Computed values

orthorhombic MgCdAl2In2S8 [Imm2] by WC (remark: doubtful: it includes the strain energy of another functional's geometry) -> energy of mixing from MgCdIn4S8 and MgCdAl4S8 in the F-43m structure 13.17 meV/atom
rhombohedral MgCdAlIn3S8 [R3m] by LAK (remark: doubtful: it includes the strain energy of another functional's geometry) -> energy of mixing from MgCdIn4S8 and MgCdAl4S8 in the F-43m structure 16.89 meV/atom